DFT results

Calculations on Au at a substitutional site paired with Sn at a substitutional site in diamond cubic elemental silicon (charge +1, spin 1, about C3v symmetry, nucleus: Si with 4 Si at 2.34 to 2.36 Å, 3.91 Å from the atom with the most spin, mean of 6 alike) with hybrid DFT (HSE06) (remark: the ground state is unsure; the isotropic part lacks core polarization) yield an isotropic ²⁹Si hyperfine coupling a of -2.77 MHz and an axial ²⁹Si hyperfine coupling b (A∥ = a + 2b) of -2.05 MHz. Calculations on a P atom occupying a Si lattice site paired with a Ti atom occupying a Hf lattice site in hafnon (hafnium orthosilicate) (charge -3, spin 1, about C1 symmetry, nucleus: Si with 4 O at 1.60 to 1.63 Å, 3.49 Å from the atom with the most spin) with hybrid DFT (HSE06) (remark: the isotropic part lacks core polarization) yield an isotropic ²⁹Si hyperfine coupling a of -4.60 MHz and an axial ²⁹Si hyperfine coupling b (A∥ = a + 2b) of -0.40 MHz.